We ran PBE on an In2PAs(001) slab (P2_13) (11.1 Å film) and found that its conduction band minimum below the vacuum level is 4.40 eV.